Computed values

| Crystal | Space group | System | Theory | Remark | Highest optical phonon frequency at Γ [cm^-1] |
|---|---|---|---|---|---|
| Co2NiCdN | P4/mmm | in the unit cell of Co2NiZnN | PET-OMat-S (machine-learned potential) | without LO-TO splitting | 595 |